Simulation summary

Within PBEsol, Y3InS6 (Cmc21) (remark: doubtful) is found to have a directional harmonic mean hole mass ⟨1/mh*⟩⁻¹ of 0.634 m0.
NbMoCu2Al4 (P-4m2) was studied in r2SCAN, where its D(E) averaged from about 0.4 eV below to about 0.4 eV above EF equals 0.597 states/eV per atom.
Within WC, Ag1 Cl4 Li3 (R3m) is found to have a bulk modulus of 27 GPa.
Hf1 Mo5 (Cmmm) (same cell size and shape as TiMo5) was studied in r2SCAN+rVV10, where its D(E) averaged from about 0.2 eV below to about 0.2 eV above EF equals 0.427 states/eV per atom.